Computed values

- tetragonal LaRu$_{4}$B$_{4}$ (space group P4$_{2}$/n), species: Cu Si: r²SCAN energy given off on taking up solid Cu 0 eV per Cu atom, mass that the first step takes up as Cu 0.0 %, energy given off on taking up solid Si 1.34 eV per Si atom, mass that the first step takes up as Si 2.2 %
- L12 ZrIr$_{3}$, species: Cu: r²SCAN energy given off on taking up solid Cu 0 eV per Cu atom, mass that the first step takes up as Cu 0.0 %